DFT results

Q: What does r²SCAN give for rhombohedral Ni4P3S5 in R3?
A: The bulk elastic modulus is 108 GPa.